Crystal & Space group & Case & Theory & Formation enthalpy [eV] \\
\hline
SrCaSi & F-43m & neutral Sr vacancy, 24-atom cell, from the pure elements & PBEsol & 2.9 \\